Computed values

1. LiCu2PSe4 in I-42m: DFT-HSE06 (remark: doubtful) effective mass of electrons 0.90 m_e